Calculations on Mg$_{2}$PoS [#122] with r²SCAN + SOC yield a magnitude of the valence-band spin splitting of 0.00 meV and a conduction-band spin splitting of 0.00 meV. With r2SCAN, we obtain for MgRh6Cu [C2/m] a Rh–Cu nearest-neighbor distance of 2.65 Å, a nearest-neighbour Rh–Rh distance of 2.65 Å and a Mg–Rh nearest-neighbor distance of 2.69 Å.